DFT results

Q: What does GGA-PBEsol give for HgPb3S5Sn (space group I4mm, no. 107)?
A: The atomic volume is 24.4 Å3/atom.

Q: What does PET-OMAD-S (machine-learned potential) give for InN2Sc (space group I-42d, no. 122)?
A: The incompressibility is 136 GPa.

Task: estimate the GGA-PBE result for AlGa4InP6 (space group Cm, no. 8) (remark: doubtful: it includes the strain energy of another functional's geometry).
Answer: formation energy from the elements -0.39 eV/atom

Q: What does GFN1-xTB (tight binding) give for beta-N4Si3 (space group P6_3/m, no. 176) (+1.5% shear, axes [1-100] and [11-20])?
A: The electron band mass is 1.27 m₀.
In experiments on N4Si3 (amorphous), the electron mass is 0.5 m_e (film, approximate value).

Task: estimate the MACE-MPA-0 (machine-learned potential) result for MoAg (space group R-3m).
Answer: formation energy from the elements 0.54 eV/atom

Task: estimate the DFT-LDA result for PbGe2 (space group P-3m1) (remark: without LO-TO splitting).
Answer: highest phonon wavenumber at q = 0 (without LO–TO splitting) 256 cm^-1

Q: What does r²SCAN give for SnSi3C2Ge2 (space group Cmm2) (at 5 GPa)?
A: The atomic volume is 15.6 Å3/atom.

Task: estimate the SevenNet-0 (machine-learned potential) result for Fe2MnNi9 (space group P-3m1, no. 164) ((0001) plane strained biaxially by +0.75%).
Answer: strain-induced change in total energy 1.226 meV/atom and average in-plane normal stress (+ tensile, − compressive) 2.293 GPa

Q: What does r²SCAN give for Ba5MnNb4O15 (space group R-3m, no. 166)?
A: The maximum local spin moment is 4.480 μ_B.

Task: estimate the AM05 result for Ge6PbSi5 (space group P3m1, no. 156) (uniaxially strained by +2% along [0001], zero transverse strain).
Answer: near-Fermi-level density of states (DOS, window half-width ≈ 0.4 eV) 0.132 states/eV per atom, strain-induced change in total energy 2.932 meV/atom and σ_uniaxial (tensile > 0) 2.083 GPa

Q: What does DFT-LDA give for AlGaO3 (space group R3c)?
A: The directional harmonic mean hole mass ⟨1/mh*⟩⁻¹ is 1.450 m₀.

Task: estimate the rev-vdW-DF2 result for CdS2Sn (space group P4mm, no. 99).
Answer: atomic volume 24.5 Å3/atom